First-principles data

We ran DFT (PBEsol) on the In2S3 analogue of monolayer α-In2Se3 (at -4% biaxial strain, in a form with sixfold metals and the middle anion moved towards a lower metal, on the polar form's lattice) (remark: not checked against measurements) and found that its energy relative to the polar phase is -141.16 meV per 5-atom cell.
When a two-dimensional α-type In2Se3 monolayer (at -2% biaxial strain, in a form with sixfold metals and the middle anion moved along a lattice vector, on the polar form's lattice) is calculated with r2SCAN meta-GGA (remark: not checked against measurements), the energy relative to the polar phase is 5.60 meV per 5-atom cell.
We ran DFT-LDA on an α-In2Se3-type monolayer of Ga2S3 (at -4% biaxial strain, in a form with sixfold metals and the middle anion moved along a lattice vector, on the polar form's lattice) (remark: not checked against measurements) and found that its energy relative to the polar phase is 47.79 meV per 5-atom cell.